First-principles data

According to vdW-DF-C09, CuRu2Sc3(1 1 0) surface [P4/mmm, No. 123] (9.1-Å-thick slab) (remark: doubtful: it includes the strain energy of another functional's geometry) has a surface energy of 2.19 J/m².